## C5Bi4 [R3c]
PBEsol+D3(BJ) results
remark: doubtful: it relaxed to a cell whose proportions differ from the given one's by over 8%
density of states within about 0.4 eV of the Fermi energy: 0.326 states/eV per atom

## CdNbAu2 [P4/mmm]
PBEsol results
θD^el: 226.7 K

## Al4As3Sb [R3m]
MACE-MPA-0 (machine-learned potential) results
remark: without LO-TO splitting
maximum zone-center phonon frequency (no LO-TO splitting): 354 cm-1

## B4PSb3 [R3m]
LDA results
volume: 15.9 Å³ per atom

## Bi3InS6 [R3m]
r2SCAN+D3(BJ) results
ΔEf: -0.57 eV atom⁻¹

## KN3 [R-3m]
DD-PBE0 results
calculated band gap Eg: 7.77 eV

## Sc3Pb [Pm-3m]
r2SCAN results
lowest zone-center optical phonon frequency (negative if imaginary): 124.3 cm-1

## W3Ag [Cmmm]
PBEsol results
remark: without LO-TO splitting
maximum zone-center phonon frequency (no LO-TO splitting): 210 cm-1

## MoWO6 [Cmm2]
r2SCAN results
remark: doubtful
CBM effective mass: 0.45 m_e

## Ti2Ge5C7 [R3m], +2.4% (0001) biaxial strain
r2SCAN results
lowest zone-center optical phonon frequency (negative if imaginary): 61.42 cm-1
average electronic part of the relative permittivity: 10.14
long-wavelength index of refraction (isotropic average): 3.185

## Mg3Y6AlIn2 [Immm]
PBEsol results
volume: 25.1 Å³ per atom

## kesterite-type Cu2ZnSnS4
HSE12s results
lowest zone-center optical phonon frequency (negative if imaginary): 75.32 cm-1

## CaRuRhAs2 [I-4m2]
optB88-vdW results
density of states within about 0.2 eV of the Fermi energy: 0.414 states/eV per atom
Hill-averaged shear modulus GH: 25.60 GPa
VRH Young's modulus: 69.08 GPa
single-crystal elastic constant C11: 173.0 GPa
single-crystal elastic constant C12: 91.27 GPa
single-crystal elastic constant C13: 56.93 GPa

## TaWRu4Rh2 [P4/mmm]
HSE06 results
remark: doubtful: it includes the strain energy of another functional's geometry
ΔEf: -0.32 eV atom⁻¹

## Be2CuAlTe4 [I-42m]
vdW-DF2 results
volume: 27.2 Å³ per atom

## Cd2Si [Fm-3m]
HSE06 results
ΔEf: 0.21 eV atom⁻¹